Relaxed structures from a DFT study of an O vacancy near the interface of Al2O3 on GaN(0001)

They can include metastable forms and reference structures, such as a clean host or a free molecule. Learned potentials proposed many of the starting structures, and made any amorphous part.

A reaction's end (Al52Ga75H6N75O78, charge +2), relaxed in r2SCAN:
286
Lattice="11.4785 0 0 -0.4415 11.47 0 -0.3313 -0.3754 23.6772" pbc="T T T"
N 8.732 2.463 0.127
N 2.521 4.028 0.09
N 10.947 4.802 0.104
N 7.844 5.503 0.056
N 6.943 8.561 0.147
N 0.789 10.106 0.064
N 6.526 0.177 0.236
N 0.329 1.702 0.199
N 4.728 6.282 0.185
N 3.876 9.366 0.181
N 1.665 7.077 0.263
N 10.03 7.845 0.306
N 9.146 10.899 0.296
Ga 5.151 1.491 0.688
Ga 2.148 2.215 0.713
Ga 7.346 3.741 0.7
Ga 10.47 3.027 0.772
Ga 4.303 4.48 0.772
Ga 1.208 5.256 0.809
Ga 9.571 6.01 0.809
Ga 6.538 6.76 0.788
Ga 3.457 7.582 0.842
Ga 5.646 9.832 0.824
Ga 2.537 10.641 0.766
Ga 10.956 11.356 0.819
Ga 8.287 0.737 0.864
Ga 0.328 8.369 0.854
Ga 8.665 9.093 0.896
N 5.175 1.447 2.674
N 2.103 2.212 2.682
N 10.494 2.983 2.724
N 7.386 3.735 2.69
N 4.298 4.497 2.729
N 6.518 6.791 2.743
N 2.532 10.627 2.723
N 8.277 0.695 2.789
N 1.216 5.271 2.753
N 9.601 6.019 2.76
N 3.424 7.568 2.775
N 0.34 8.336 2.785
N 8.707 9.093 2.817
N 5.634 9.855 2.763
N 10.943 11.382 2.755
Ga 3.421 0.943 3.348
Ga 5.63 3.22 3.343
Ga 6.496 0.183 3.371
Ga 0.343 1.707 3.363
Ga 8.721 2.49 3.373
Ga 2.538 3.986 3.37
Ga 10.932 4.756 3.396
Ga 7.83 5.506 3.373
Ga 4.752 6.279 3.374
Ga 1.659 7.049 3.409
Ga 10.043 7.807 3.401
Ga 6.941 8.571 3.417
Ga 3.859 9.361 3.386
Ga 0.785 10.117 3.412
Ga 9.168 10.884 3.405
N 6.508 0.171 5.323
N 3.412 0.932 5.309
N 0.337 1.694 5.323
N 8.735 2.47 5.33
N 5.633 3.222 5.306
N 2.532 3.987 5.334
N 7.837 5.517 5.331
N 4.751 6.288 5.333
N 3.858 9.352 5.34
N 10.935 4.751 5.354
N 1.655 7.042 5.361
N 10.048 7.804 5.357
N 6.953 8.578 5.364
N 0.774 10.102 5.356
N 9.175 10.87 5.353
Ga 8.283 0.677 5.947
Ga 5.177 1.44 5.937
Ga 7.399 3.732 5.95
Ga 4.308 4.498 5.937
Ga 11.379 -0.086 5.985
Ga 2.094 2.2 5.967
Ga 10.501 2.964 5.981
Ga 1.216 5.261 5.997
Ga 9.601 6.02 5.977
Ga 6.519 6.79 5.974
Ga 3.424 7.563 5.964
Ga 0.331 8.319 5.993
Ga 8.728 9.085 5.986
Ga 5.626 9.86 5.969
Ga 2.534 10.624 5.975
N -0.088 -0.102 7.944
N 8.293 0.66 7.898
N 5.168 1.432 7.886
N 2.089 2.196 7.933
N 10.515 2.952 7.95
N 7.408 3.725 7.905
N 4.313 4.504 7.896
N 9.598 6.009 7.938
N 6.526 6.797 7.94
N 3.424 7.565 7.925
N 8.736 9.075 7.949
N 5.625 9.859 7.928
N 2.522 10.616 7.931
N 1.215 5.261 7.982
N 0.329 8.306 7.955
Ga 6.519 0.19 8.518
Ga 8.732 2.436 8.525
Ga 5.635 3.208 8.486
Ga 2.564 3.969 8.536
Ga 4.75 6.29 8.518
Ga 6.958 8.597 8.549
Ga 3.851 9.356 8.547
Ga 3.413 0.924 8.557
Ga 0.343 1.66 8.608
Ga 10.905 4.745 8.588
Ga 7.837 5.501 8.562
Ga 1.672 7.063 8.578
Ga 10.047 7.779 8.589
Ga 0.771 10.082 8.601
Ga 9.182 10.87 8.565
N 5.638 3.199 10.424
N 6.513 0.231 10.458
N 3.394 0.922 10.518
N 8.739 2.427 10.463
N 2.605 3.967 10.514
N 7.807 5.491 10.543
N 4.758 6.304 10.487
N 6.946 8.63 10.536
N 3.837 9.375 10.506
N 9.2 10.865 10.513
N 0.346 1.624 10.614
N 10.897 4.743 10.587
N 1.703 7.06 10.579
N 10.039 7.744 10.554
N 0.773 10.025 10.573
Ga 4.394 4.497 11.034
Ga 1.254 5.244 10.996
Ga 5.162 1.456 11.095
Ga 10.468 2.909 11.096
Ga 7.391 3.667 11.066
Ga 6.522 6.825 11.061
Ga 3.48 7.606 11.136
Ga 8.751 9.104 11.098
Ga 5.603 9.954 11.052
Ga 8.284 0.652 11.178
Ga 2.114 2.201 11.176
Ga 0.311 8.251 11.221
Ga 2.504 10.62 11.182
Ga 9.529 6.003 11.281
Ga -0.541 11.275 11.274
H 8.323 0.546 12.709
O 5.101 4.63 12.849
O 1.253 5.16 12.844
O 7.345 3.179 12.869
O 8.911 8.959 12.944
O 5.255 10.256 12.866
O 4.879 1.655 12.958
O 1.846 2.515 13.035
O 10.408 2.95 13.033
O 6.452 7.116 13.003
O 3.978 7.593 12.999
O 2.472 10.922 13.046
O 8.988 6.107 13.137
O 0.134 7.913 13.144
O -0.353 10.743 13.1
Al 0.494 3.658 13.65
Al 4.962 6.211 13.591
Al 5.665 3.111 13.748
Al 8.099 7.599 13.721
H 3.017 5.596 13.813
Al 4.51 -0.084 13.861
Al 8.777 2.878 13.874
Al 0.668 6.434 13.924
Al 5.14 8.818 13.852
Al 10.463 9.23 14.038
H 3.369 5.052 14.188
Al 1.082 11.138 14.247
O -0.391 5.084 14.529
Al 2.748 2.441 14.573
O 8.678 1.338 14.78
Al 9.418 5.706 14.931
O 6.785 8.635 14.877
O 4.142 3.476 14.959
O 9.54 7.669 15.041
O 4.131 9.618 15.028
O 5.599 0.52 15.113
O 3.127 0.788 15.141
O 0.48 0.843 15.194
O 8.897 4.034 15.161
O 0.696 9.661 15.199
O 9.428 10.284 15.24
O 6.632 2.985 15.284
O 1.285 3.306 15.333
O 4.786 6.63 15.342
Al 10.189 0.546 15.366
O 1.482 6.259 15.529
Al 7.084 1.204 15.675
O 7.521 6.006 15.73
Al 7.931 9.662 15.932
Al 0.298 4.941 16.244
Al 3.098 6.598 16.21
Al 6.481 7.369 16.245
Al 7.455 4.255 16.297
Al 4.564 0.902 16.559
O 7.263 11.103 16.614
Al 0.634 2.038 16.686
Al 4.403 3.945 16.689
O 10.284 5.905 16.665
Al 4.035 9.3 16.721
O 10.343 1.573 16.802
O 2.603 8.212 16.816
Al 1.017 9.159 16.83
Al 9.616 7.52 16.997
O 7.965 8.28 17.054
O 6.202 1.494 17.294
O 3.828 2.392 17.299
O 3.254 5.219 17.309
O 5.947 4.525 17.398
O 5.27 8.123 17.375
O 10.831 8.778 17.387
O 0.199 3.684 17.506
O 3.978 10.849 17.544
O 8.603 3.959 17.741
Al 9.546 2.512 18.028
Al 7.164 0.376 18.143
O 1.544 1.415 18.099
O 1.524 9.882 18.429
O 8.518 1.237 18.763
Al 9.028 5.289 18.885
O 9.599 7.026 18.855
Al 3.347 2.359 19.012
Al 10.344 9.439 18.996
Al 5.026 7.714 19.116
Al 1.573 0.024 19.2
Al 5.856 4.645 19.236
O -0.61 11.114 19.223
O 2.178 3.711 19.343
Al 2.889 5.367 19.326
O 1.573 6.649 19.279
O 8.718 10.12 19.29
O 5.933 10.785 19.299
O 10.598 2.246 19.449
Al 0.357 3.512 19.376
O 4.606 6.029 19.369
O 3.691 8.847 19.421
Al 4.11 10.689 19.442
O 3.387 0.632 19.634
O 10.674 4.91 19.56
Al 1.869 8.457 19.607
Al 9.892 0.571 19.69
O 4.829 3.261 19.695
O 7.488 5.149 19.78
Al -0.277 6.663 19.784
O 6.499 8.085 19.921
Al 7.167 9.658 19.852
O 0.02 8.484 19.976
O 1.557 -0.271 21.129
O 0.554 3.622 21.307
O 2.99 5.211 21.28
O 3.943 10.625 21.347
O 9.338 0.646 21.405
O 6.724 2.087 21.362
O 1.968 8.643 21.428
O 10.768 6.36 21.542
O 3.395 2.317 21.563
Al 5.237 2.946 21.601
O 8.948 3.86 21.594
O 5.753 4.792 21.558
O 7.29 9.74 21.616
Al 3.138 0.485 21.708
Al 7.567 5.126 21.721
O 8.016 6.922 21.727
O 4.8 7.658 21.707
O 10.054 9.288 21.762
Al 0.454 9.628 21.819
Al 8.337 2.144 21.926
Al 2.235 3.685 21.882
Al 10.609 4.532 21.881
Al 6.622 8.073 21.897
Al 4.433 5.917 22.011
Al 3.605 8.996 22.008
Al 9.619 7.549 22.166
Al 8.781 10.495 22.16
H 6.231 -0.218 22.892
H -0.02 1.307 22.855
H 1.329 6.728 22.92
N 3.078 0.526 23.663
N 5.252 2.874 23.667

A reaction's end (Al52Ga75H6N75O78, charge +2), relaxed in HSE06:
286
Lattice="11.4785 0 0 -0.4415 11.47 0 -0.3313 -0.3754 23.6772" pbc="T T T"
N 7.87 5.506 0.044
N 0.804 10.099 0.047
N 8.753 2.462 0.129
N 2.54 4.026 0.071
N 10.966 4.794 0.114
N 6.545 0.181 0.241
N 0.344 1.699 0.203
N 4.75 6.279 0.174
N 6.965 8.561 0.157
N 3.904 9.371 0.187
N 1.686 7.076 0.268
N 10.051 7.842 0.313
N 9.163 10.896 0.304
Ga 5.167 1.496 0.675
Ga 2.163 2.215 0.701
Ga 7.368 3.749 0.682
Ga 2.552 10.643 0.745
Ga 10.486 3.023 0.779
Ga 4.318 4.484 0.76
Ga 1.228 5.255 0.804
Ga 9.586 6.008 0.807
Ga 6.561 6.756 0.778
Ga 3.481 7.584 0.832
Ga 5.669 9.836 0.829
Ga 10.975 11.35 0.812
Ga 8.305 0.739 0.865
Ga 0.347 8.37 0.852
Ga 8.686 9.089 0.899
N 5.183 1.456 2.667
N 2.11 2.219 2.675
N 10.501 2.988 2.732
N 7.394 3.742 2.685
N 4.304 4.503 2.722
N 6.527 6.795 2.741
N 2.539 10.636 2.712
N 8.286 0.703 2.792
N 1.224 5.275 2.75
N 9.61 6.024 2.763
N 3.434 7.573 2.77
N 0.349 8.343 2.787
N 8.717 9.098 2.822
N 5.644 9.863 2.768
N 10.952 11.387 2.754
Ga 3.426 0.951 3.339
Ga 5.636 3.228 3.335
Ga 6.503 0.194 3.367
Ga 0.35 1.713 3.362
Ga 8.726 2.498 3.373
Ga 2.544 3.991 3.364
Ga 10.939 4.763 3.395
Ga 7.838 5.511 3.369
Ga 4.76 6.284 3.368
Ga 1.668 7.054 3.401
Ga 10.052 7.811 3.4
Ga 6.949 8.575 3.412
Ga 3.865 9.37 3.375
Ga 0.794 10.125 3.407
Ga 9.176 10.891 3.402
N 6.506 0.186 5.323
N 3.407 0.948 5.304
N 0.333 1.707 5.328
N 8.732 2.483 5.336
N 5.628 3.236 5.303
N 2.526 3.999 5.332
N 7.836 5.529 5.333
N 4.747 6.298 5.331
N 3.855 9.367 5.332
N 10.931 4.763 5.358
N 1.65 7.053 5.358
N 10.045 7.814 5.361
N 6.951 8.589 5.363
N 0.771 10.116 5.355
N 9.172 10.883 5.354
Ga 8.28 0.69 5.946
Ga 5.171 1.454 5.933
Ga 7.392 3.746 5.948
Ga 4.299 4.508 5.932
Ga 11.376 -0.072 5.984
Ga 2.09 2.215 5.969
Ga 10.498 2.979 5.984
Ga 1.211 5.273 5.994
Ga 9.598 6.03 5.981
Ga 6.515 6.801 5.967
Ga 3.419 7.578 5.951
Ga 0.328 8.332 5.987
Ga 8.725 9.098 5.98
Ga 5.623 9.872 5.959
Ga 2.531 10.64 5.967
N -0.102 -0.08 7.948
N 8.283 0.679 7.902
N 5.153 1.45 7.885
N 2.074 2.221 7.941
N 7.389 3.746 7.907
N 4.286 4.516 7.895
N 6.51 6.813 7.937
N 3.404 7.586 7.912
N 8.727 9.093 7.948
N 5.616 9.875 7.921
N 2.511 10.64 7.924
N 10.503 2.977 7.964
N 1.196 5.279 7.987
N 9.586 6.022 7.954
N 0.316 8.326 7.953
Ga 6.503 0.206 8.511
Ga 8.716 2.46 8.52
Ga 5.613 3.227 8.483
Ga 4.726 6.307 8.496
Ga 6.949 8.613 8.541
Ga 3.838 9.377 8.532
Ga 3.397 0.946 8.559
Ga 0.329 1.68 8.613
Ga 2.539 3.993 8.55
Ga 10.896 4.766 8.604
Ga 7.817 5.521 8.563
Ga 1.655 7.08 8.568
Ga 10.035 7.8 8.586
Ga 0.763 10.103 8.594
Ga 9.17 10.887 8.566
N 5.601 3.223 10.422
N 6.49 0.247 10.452
N 3.362 0.958 10.522
N 8.715 2.464 10.458
N 2.554 4.01 10.549
N 4.706 6.319 10.452
N 6.939 8.641 10.531
N 3.818 9.399 10.486
N 9.185 10.883 10.525
N 0.32 1.651 10.623
N 7.769 5.52 10.556
N 1.673 7.077 10.566
N 10.024 7.767 10.556
N 0.761 10.052 10.563
N 10.879 4.776 10.654
Ga 4.361 4.521 11.035
Ga 1.22 5.295 11.034
Ga 6.443 6.842 11.037
Ga 5.588 9.962 11.037
Ga 5.139 1.473 11.097
Ga 10.439 2.925 11.115
Ga 7.353 3.688 11.06
Ga 3.444 7.632 11.117
Ga 8.742 9.122 11.104
Ga 8.26 0.682 11.152
Ga 2.08 2.233 11.197
Ga 0.305 8.281 11.216
Ga 2.492 10.646 11.18
Ga -0.107 -0.174 11.274
Ga 9.486 6.043 11.275
H 8.313 0.634 12.692
O 7.271 3.228 12.862
O 4.918 4.635 12.878
O 6.272 7.169 12.949
O 5.273 10.189 12.853
O 4.874 1.63 12.95
O 10.345 2.957 13.045
O 1.215 5.291 13.01
O 3.846 7.606 12.963
O 8.912 8.922 12.976
O 2.48 10.928 13.043
O 1.792 2.612 13.056
O 0.139 8.001 13.097
O -0.341 10.781 13.098
O 8.893 6.174 13.188
H 2.122 5.368 13.392
Al 7.895 7.62 13.566
Al 4.629 6.168 13.687
Al 5.583 3.106 13.758
Al 0.392 3.643 13.752
Al 5.121 8.704 13.806
Al 4.534 -0.167 13.854
Al 8.685 2.823 13.861
Al 10.517 9.273 14.019
Al 0.193 6.713 14.294
Al 1.111 11.176 14.277
H 3.074 5.733 14.439
Al 2.693 2.459 14.603
O 10.961 5.047 14.598
O 8.635 1.279 14.761
O 6.879 8.61 14.821
O 4.115 3.434 14.983
Al 9.255 5.643 14.956
O 4.186 9.612 14.982
O 5.541 0.516 15.12
O 10.125 7.517 15.091
O 3.042 0.794 15.151
O 0.427 0.868 15.16
O 8.838 3.954 15.159
O 0.738 9.695 15.212
O 9.452 10.244 15.223
O 6.601 2.935 15.258
O 4.899 6.807 15.329
Al 10.158 0.52 15.356
O 1.224 3.313 15.375
Al 7.043 1.165 15.667
O 7.534 5.964 15.69
O 1.162 6.336 15.791
Al 7.957 9.648 15.909
Al 2.97 6.519 16.044
Al 6.512 7.35 16.186
Al 7.416 4.174 16.308
Al 0.15 4.89 16.33
Al 4.531 0.886 16.575
O 7.247 11.058 16.591
Al 0.581 1.973 16.7
Al 4.364 3.923 16.698
O 2.664 8.181 16.722
Al 4.102 9.25 16.669
O 10.295 1.499 16.814
Al 1.101 9.153 16.833
O 10.044 5.753 16.86
O 8.123 8.206 16.906
Al 9.784 7.527 16.985
O 3.24 5.225 17.247
O 6.203 1.456 17.288
O 3.827 2.372 17.352
O 5.929 4.506 17.366
O 5.413 8.19 17.375
O -0.542 8.788 17.427
O 0.109 3.599 17.53
O 3.986 10.803 17.509
O 8.544 3.85 17.745
Al 7.167 0.336 18.13
O 1.483 1.329 18.066
Al 9.534 2.453 18.057
O 1.602 9.85 18.446
Al 9.133 5.329 18.683
O 8.523 1.164 18.782
O 9.717 7.143 18.897
Al 3.432 2.372 19.095
Al 5.081 7.712 19.076
Al 10.33 9.324 19.054
Al 1.566 -0.02 19.19
Al 5.925 4.669 19.209
O 2.194 3.698 19.316
Al 2.918 5.367 19.276
O 4.643 6.027 19.315
O 1.611 6.648 19.295
O 8.712 10.07 19.297
O 5.927 10.768 19.291
O -0.606 11.019 19.27
Al 0.354 3.482 19.386
O 3.736 8.813 19.408
Al 4.102 10.656 19.404
O 10.597 2.201 19.476
O 10.715 4.932 19.513
O 3.403 0.62 19.612
Al 1.926 8.443 19.629
Al 9.907 0.505 19.696
O 4.902 3.282 19.702
O 7.578 5.204 19.689
Al -0.217 6.659 19.826
O 6.519 8.084 19.942
Al 7.157 9.666 19.883
O 0.096 8.491 20.061
O 1.589 -0.292 21.12
O 0.574 3.633 21.297
O 3.048 5.191 21.253
O 3.961 10.616 21.326
O 9.351 0.623 21.415
O 6.758 2.093 21.372
O 2.029 8.625 21.447
O 3.418 2.315 21.503
O 5.819 4.817 21.516
Al 5.285 2.967 21.592
O 8.978 3.855 21.589
O 10.789 6.338 21.562
O 7.285 9.746 21.64
Al 3.16 0.469 21.68
Al 7.627 5.141 21.655
O 8.042 6.929 21.729
O 4.833 7.652 21.726
O 10.053 9.271 21.762
Al 0.481 9.595 21.78
Al 8.369 2.137 21.924
Al 2.263 3.688 21.859
Al 10.626 4.523 21.896
Al 6.644 8.067 21.904
Al 4.474 5.913 21.995
Al 3.65 8.996 22.013
Al 9.64 7.539 22.171
Al 8.791 10.48 22.169
H 6.255 -0.221 22.9
H -0.014 1.302 22.862
H 1.349 6.734 22.928
N 3.098 0.533 23.645
N 5.268 2.884 23.653

A reaction's end (Al52Ga75H6N75O78, charge +2), relaxed in HSE06:
286
Lattice="11.4785 0 0 -0.4415 11.47 0 -0.3313 -0.3754 23.6772" pbc="T T T"
N 5.582 3.251 -0.001
N 8.733 2.463 0.134
N 2.521 4.028 0.091
N 10.948 4.802 0.106
N 7.844 5.504 0.062
N 6.942 8.563 0.149
N 0.789 10.11 0.074
N 6.526 0.178 0.243
N 0.329 1.703 0.208
N 4.726 6.285 0.189
N 3.874 9.368 0.18
N 1.663 7.079 0.269
N 10.031 7.847 0.305
N 9.148 10.901 0.294
Ga 5.151 1.492 0.693
Ga 2.148 2.216 0.717
Ga 7.346 3.742 0.703
Ga 10.471 3.029 0.776
Ga 4.302 4.483 0.773
Ga 1.208 5.257 0.811
Ga 9.573 6.011 0.808
Ga 6.537 6.762 0.788
Ga 3.456 7.584 0.844
Ga 5.643 9.833 0.826
Ga 2.539 10.643 0.769
Ga 10.954 11.358 0.826
Ga 8.287 0.736 0.867
Ga 0.327 8.37 0.857
Ga 8.665 9.094 0.894
N 5.175 1.448 2.678
N 2.104 2.213 2.686
N 10.494 2.985 2.728
N 7.386 3.736 2.693
N 4.298 4.499 2.731
N 6.518 6.793 2.744
N 2.533 10.629 2.726
N 8.277 0.696 2.791
N 1.216 5.272 2.755
N 9.602 6.021 2.76
N 3.424 7.57 2.777
N 0.34 8.338 2.788
N 8.707 9.095 2.815
N 5.633 9.855 2.764
N 10.943 11.383 2.76
Ga 5.629 3.222 3.344
Ga 6.496 0.184 3.372
Ga 3.421 0.944 3.352
Ga 0.343 1.709 3.366
Ga 8.721 2.49 3.374
Ga 2.538 3.987 3.372
Ga 10.932 4.758 3.397
Ga 7.831 5.508 3.372
Ga 4.753 6.28 3.375
Ga 1.659 7.05 3.41
Ga 10.043 7.808 3.401
Ga 6.942 8.572 3.416
Ga 3.859 9.362 3.388
Ga 0.786 10.118 3.414
Ga 9.167 10.885 3.407
N 6.508 0.172 5.324
N 3.412 0.934 5.311
N 0.337 1.695 5.325
N 8.735 2.47 5.331
N 5.633 3.223 5.306
N 2.533 3.988 5.336
N 7.838 5.519 5.33
N 4.752 6.289 5.334
N 3.859 9.353 5.342
N 10.936 4.752 5.354
N 1.656 7.044 5.362
N 10.048 7.806 5.357
N 6.953 8.579 5.364
N 0.775 10.103 5.358
N 9.175 10.871 5.354
Ga 8.283 0.678 5.948
Ga 5.177 1.442 5.938
Ga 7.399 3.734 5.948
Ga 4.308 4.499 5.938
Ga 11.38 -0.085 5.986
Ga 2.095 2.202 5.968
Ga 10.502 2.965 5.979
Ga 1.216 5.262 5.997
Ga 9.602 6.021 5.976
Ga 6.519 6.791 5.973
Ga 3.425 7.564 5.964
Ga 0.331 8.32 5.992
Ga 8.728 9.085 5.985
Ga 5.626 9.861 5.969
Ga 2.535 10.626 5.976
N -0.088 -0.101 7.945
N 8.293 0.661 7.899
N 5.169 1.434 7.887
N 2.09 2.197 7.934
N 10.516 2.953 7.948
N 7.408 3.727 7.902
N 4.313 4.505 7.897
N 9.6 6.01 7.936
N 6.527 6.798 7.939
N 3.425 7.566 7.926
N 8.736 9.075 7.949
N 5.625 9.86 7.928
N 2.523 10.617 7.932
N 1.216 5.263 7.981
N 0.331 8.306 7.955
Ga 6.519 0.191 8.518
Ga 8.733 2.439 8.52
Ga 5.636 3.21 8.485
Ga 2.565 3.971 8.535
Ga 4.752 6.291 8.516
Ga 6.958 8.598 8.549
Ga 3.852 9.358 8.546
Ga 3.414 0.925 8.556
Ga 0.343 1.662 8.606
Ga 10.907 4.746 8.585
Ga 7.839 5.502 8.559
Ga 1.673 7.064 8.577
Ga 10.048 7.78 8.586
Ga 0.772 10.082 8.6
Ga 9.182 10.871 8.562
N 5.638 3.2 10.422
N 6.511 0.23 10.459
N 3.393 0.925 10.518
N 8.74 2.433 10.456
N 2.606 3.969 10.512
N 7.81 5.49 10.538
N 4.762 6.304 10.485
N 6.944 8.631 10.536
N 3.837 9.377 10.505
N 9.2 10.864 10.511
N 0.345 1.625 10.612
N 10.899 4.744 10.583
N 1.707 7.06 10.579
N 10.041 7.745 10.55
N 0.775 10.024 10.572
Ga 4.395 4.498 11.033
Ga 1.255 5.245 10.996
Ga 5.162 1.458 11.093
Ga 10.468 2.911 11.094
Ga 7.39 3.668 11.062
Ga 6.526 6.824 11.058
Ga 3.487 7.606 11.13
Ga 8.75 9.103 11.094
Ga 5.601 9.954 11.056
Ga 8.286 0.658 11.165
Ga 2.112 2.205 11.173
Ga 0.313 8.249 11.22
Ga 2.504 10.624 11.181
Ga 9.532 6.003 11.274
Ga -0.54 11.273 11.267
H 8.335 0.573 12.703
O 1.251 5.157 12.844
O 7.341 3.183 12.866
O 5.09 4.63 12.852
O 8.912 8.953 12.939
O 5.24 10.257 12.869
O 4.877 1.659 12.956
O 1.846 2.518 13.034
O 10.405 2.953 13.029
O 6.474 7.089 12.994
O 4.001 7.597 12.991
O 2.466 10.929 13.047
O 9.006 6.109 13.133
O 0.136 7.906 13.144
O -0.351 10.735 13.093
Al 0.493 3.654 13.648
Al 4.979 6.216 13.587
Al 5.662 3.111 13.748
Al 8.104 7.591 13.715
H 3.021 5.611 13.825
Al 4.499 -0.071 13.862
Al 8.771 2.88 13.871
Al 0.664 6.425 13.924
Al 5.123 8.828 13.865
Al 10.46 9.227 14.032
H 3.375 5.057 14.185
Al 1.072 11.13 14.244
O -0.39 5.074 14.525
Al 2.747 2.44 14.572
O 8.68 1.342 14.78
Al 9.421 5.707 14.927
O 6.777 8.632 14.866
O 4.138 3.476 14.963
O 9.526 7.673 15.037
O 4.12 9.621 15.041
O 5.598 0.52 15.109
O 3.132 0.792 15.141
O 0.479 0.837 15.193
O 8.889 4.04 15.154
O 0.689 9.658 15.2
O 9.427 10.286 15.228
O 6.632 2.984 15.282
O 1.28 3.297 15.332
O 4.785 6.64 15.335
Al 10.189 0.545 15.363
O 1.484 6.248 15.525
Al 7.084 1.201 15.668
O 7.516 6.007 15.738
Al 7.935 9.653 15.914
Al 0.298 4.936 16.236
Al 3.099 6.593 16.206
Al 6.477 7.373 16.238
Al 7.454 4.257 16.296
Al 4.57 0.898 16.558
O 10.293 5.911 16.643
O 7.268 11.096 16.596
Al 0.635 2.036 16.686
Al 4.405 3.938 16.694
Al 4.025 9.293 16.729
O 10.349 1.573 16.797
O 2.593 8.206 16.814
Al 1.007 9.151 16.828
Al 9.605 7.512 16.995
O 7.958 8.283 17.045
O 6.209 1.479 17.286
O 3.837 2.385 17.307
O 3.263 5.218 17.307
O 5.948 4.514 17.402
O 5.263 8.116 17.377
O 10.819 8.774 17.386
O 0.2 3.684 17.503
O 3.977 10.846 17.547
O 8.606 3.956 17.739
Al 9.55 2.508 18.021
Al 7.172 0.359 18.128
O 1.54 1.418 18.104
O 1.511 9.878 18.428
O 8.524 1.226 18.748
O 9.591 6.998 18.84
Al 9.023 5.27 18.897
Al 3.349 2.359 19.017
Al 10.353 9.447 18.992
Al 5.02 7.715 19.12
Al 1.574 0.024 19.202
Al 5.853 4.643 19.238
O -0.609 11.118 19.232
O 2.178 3.71 19.346
Al 2.89 5.365 19.334
O 1.573 6.645 19.287
O 8.724 10.114 19.299
O 5.937 10.78 19.292
O 10.594 2.247 19.445
Al 0.358 3.507 19.372
O 4.606 6.029 19.372
O 3.683 8.847 19.42
Al 4.109 10.687 19.44
O 3.384 0.63 19.634
O 10.673 4.901 19.564
Al 1.857 8.454 19.608
Al 9.889 0.573 19.691
O 4.826 3.264 19.704
O 7.484 5.135 19.789
Al -0.285 6.655 19.777
O 6.489 8.091 19.928
Al 7.17 9.657 19.856
O 0.009 8.469 19.963
O 1.558 -0.269 21.133
O 0.556 3.623 21.307
O 2.995 5.207 21.284
O 3.939 10.625 21.343
O 9.332 0.648 21.405
O 6.726 2.102 21.375
O 1.958 8.65 21.426
O 10.757 6.356 21.537
O 3.397 2.314 21.565
Al 5.237 2.953 21.611
O 8.949 3.862 21.603
O 5.752 4.795 21.567
O 7.298 9.735 21.617
Al 3.138 0.484 21.709
Al 7.565 5.124 21.729
O 8.013 6.922 21.73
O 4.795 7.659 21.71
O 10.066 9.29 21.767
Al 0.457 9.639 21.834
Al 8.335 2.148 21.936
Al 2.236 3.683 21.882
Al 10.609 4.532 21.88
Al 6.621 8.073 21.899
Al 4.432 5.917 22.015
Al 3.598 8.997 22.005
Al 9.618 7.549 22.165
Al 8.786 10.494 22.158
H 6.23 -0.218 22.901
H -0.021 1.308 22.867
H 1.326 6.73 22.928
N 3.079 0.527 23.667
